First-principles data

compound, symmetry, functional, remark, mixing energy relative to Na2PtSe2 and Na2NiSe2 in the Cmc21 structure [meV/atom]
Na4NiPtSe4, Cm, LC-ωPBE, doubtful: it includes the strain energy of another functional's geometry, 11.00